DFT results

Within HSE, Pt on Al's site in YAl3N4 [Cm] (an ordered alloy, on the 2a site with 4 N neighbours at a mean 1.95 Å, with the pure elements as reservoirs) (remark: a hybrid suits this metal reservoir poorly; not checked against measurements) is found to have a formation energy with Fermi level at valence band top (charge -1) of 7.79 eV, a formation energy with Fermi level at valence band top (charge -2) of 10.38 eV and a formation energy with Fermi level at valence band top (charge -3) of 13.07 eV. Cd(B) in zinc-blende boron monophosphide (optimal growth conditions for doping, Cd at -0.07 eV and B at -0.7 eV on a chemical-potential scale where the pure elements are 0) was studied in r²SCAN with HSE06 band edges (remark: not converged with the cell's size; not checked against measurements), where its formation energy with Fermi level at valence band top (charge +1) equals 4.51 eV, its formation energy with Fermi level at valence band top (charge 0) equals 4.93 eV, its formation energy with Fermi level at valence band top (charge -1) equals 5.86 eV and its formation energy with Fermi level in mid gap equals 4.87 eV. Within r²SCAN with HSE06 band edges, Ga(In) in ordered In0.25Al0.75P [P-43m, #215] (alloy with ordered site occupancies, growth conditions best suited to forming the defect, μ_Ga − μ_Ga(elemental) = -1.05 eV, μ_In − μ_In(elemental) = -0.76 eV) (remark: not checked against measurements) is found to have a formation energy with Fermi level at valence band top (charge 0) of -0.05 eV and a formation energy with Fermi level in mid gap of -0.05 eV. Cr(i) in ordered Ga0.75Al0.25P [P-43m, #215] (ordered alloy, under the most favorable growth conditions for the defect, Δμ_Cr = -0.19 eV relative to the elemental phase) was studied in r²SCAN with HSE06 band edges (remark: a lower state may be missing; not checked against measurements), where its formation energy with Fermi level at valence band top (charge +2) equals 0.81 eV, its formation energy with Fermi level at valence band top (charge +1) equals 0.96 eV, its formation energy with Fermi level at valence band top (charge 0) equals 3.18 eV and its formation energy with Fermi level in mid gap equals 2.11 eV. Within r²SCAN with HSE06 band edges, Au(Ti) in tetragonal lead(II) titanate (optimal growth conditions for doping, Au at 0 eV and Ti at -8.05 eV on a chemical-potential scale where the pure elements are 0) (remark: not checked against measurements) is found to have a formation energy with Fermi level at valence band top (charge +1) of 3.02 eV, a formation energy with Fermi level at valence band top (charge 0) of 3.36 eV, a formation energy with Fermi level at valence band top (charge -1) of 3.80 eV, a formation energy with Fermi level at valence band top (charge -3) of 6.16 eV and a formation energy with Fermi level in mid gap of 1.58 eV. Within r²SCAN with HSE06 band edges + a polaron self-interaction correction, Na(Dy) in dysprosium sesquioxide [Ia-3, #206] (at the 8a Wyckoff position, CN = 6 (O), d_avg = 2.28 Å, growth conditions most favourable for incorporation, Δμ(Na) = -1.98 eV, Δμ(Dy) = -7.83 eV, zero = pure element) (remark: the guest's 4f shell is frozen; not checked against measurements) is found to have a formation energy with Fermi level at valence band top (charge -1) of 4.53 eV. Within r²SCAN with HSE06 band edges, Br(O) in ordered Mg0.5Zn0.5O [Pmc21, #26] (chemically ordered alloy, host site 2a with 2 Mg/2 Zn coordination, d_avg = 1.98 Å, in the growth limit that most favors the defect, μ_Br = -1.57 eV and μ_O = -3.28 eV vs. the elements) (remark: the host itself is unstable; the chemical potentials are unsure; not converged with the cell's size; not checked against measurements) is found to have a formation energy with Fermi level at valence band top (charge +1) of -1.45 eV and a formation energy with Fermi level in mid gap of 0.48 eV. Within r²SCAN with HSE06 band edges, Al(La) in hexagonal lanthanum sesquioxide (optimal growth conditions for doping, Al at -7.22 eV and La at -7.53 eV on a chemical-potential scale where the pure elements are 0) (remark: not checked against measurements) is found to have a formation energy with Fermi level at valence band top (charge +2) of -0.30 eV, a formation energy with Fermi level at valence band top (charge 0) of 1.63 eV, a formation energy with Fermi level at valence band top (charge -1) of 6.36 eV, a formation energy with Fermi level at valence band top (charge -2) of 11.93 eV and a formation energy with Fermi level in mid gap of 1.63 eV.